{"formula": "CuAuSe4(10-1) slab", "sg": "P2_1/m", "case": "top layer Se, then 2 Se, from the bulk band edges", "xc": "HSE06", "E_vac − E_CBM [eV]": 5.01}
{"formula": "α-CoV2O6", "sg": "C2/m", "case": "(20-1) surface, ending in O over V, from the bulk band edges", "xc": "HSE06", "E_vac − E_CBM [eV]": 5.95}
{"formula": "titanium oxysulfate(021) slab", "sg": "C2/c", "case": "top layer a half-occupied layer of O, then S, 2 O (out of O2S), a half-occupied layer of O, O, Ti (out of TiO) and TiO2, from the bulk band edges", "xc": "HSE06", "E_vac − E_CBM [eV]": 5.77}
{"formula": "MgRh2SnO6(10-11) slab", "sg": "R3", "case": "top layer a half-occupied layer of O, then Mg, O and O, from the bulk band edges", "xc": "HSE06", "E_vac − E_CBM [eV]": 2.45}
{"formula": "FePdTeO6(101) slab", "sg": "P4_2nm", "case": "top layer O, then Pd, from the bulk band edges", "xc": "r2SCAN", "E_vac − E_CBM [eV]": 5.71}
{"formula": "Hg3ZnS4(110) slab", "sg": "P-43m", "case": "top layer HgZnS2, then S, from the bulk band edges", "xc": "r2SCAN+rVV10", "E_vac − E_CBM [eV]": 5.50}
{"formula": "hafnium oxysulfide(111) slab", "sg": "P2_13", "case": "top layer 3 O, then Hf, from the bulk band edges", "xc": "r2SCAN", "E_vac − E_CBM [eV]": 3.21}
{"formula": "MgNi2O4(101) slab", "sg": "I4_1/a", "case": "top layer 2 O, then 3 Ni, from the bulk band edges", "xc": "HSE06", "E_vac − E_CBM [eV]": 5.57}
{"formula": "YCuS2(010) slab", "sg": "P2_12_12_1", "case": "top layer S, then S, from the bulk band edges", "xc": "HSE06", "E_vac − E_CBM [eV]": 4.35}
{"formula": "Ca3Si2As4(010) slab", "sg": "P2_1/c", "case": "top layer Ca2As, then As, from the bulk band edges", "xc": "HSE06", "E_vac − E_CBM [eV]": 3.18}
{"formula": "CuSnIrS4(100) slab", "sg": "Imma", "case": "top layer Sn, then S, from the bulk band edges", "xc": "HSE06", "E_vac − E_CBM [eV]": 3.71}
{"formula": "SrSbF5(010) slab", "sg": "Pbcm", "case": "top layer 2 F, then Sb, from the bulk band edges", "xc": "r2SCAN", "E_vac − E_CBM [eV]": 2.04}
{"formula": "MgFeCrO4", "sg": "Imma", "case": "(001) surface, ending in half a plane of Mg over Cr2O4, from the bulk band edges", "xc": "HSE06", "E_vac − E_CBM [eV]": 3.12}
{"formula": "C7H7NO5U(01-2) slab", "sg": "P-1", "case": "top layer H (out of O2H3), then O2H2 (out of O2H3) and C, from the bulk band edges", "xc": "HSE06", "E_vac − E_CBM [eV]": 3.42}
{"formula": "Y2Zr8O19", "sg": "P-4m2", "case": "(001) surface, ending in O over Zr, O, O and Y, from the bulk band edges", "xc": "HSE06", "E_vac − E_CBM [eV]": 4.85}
{"formula": "Sr2CaO3", "sg": "P-3m1", "case": "(21-32) surface, ending in Sr2CaO3 over Sr2CaO3, from the bulk band edges", "xc": "HSE06", "E_vac − E_CBM [eV]": -0.20}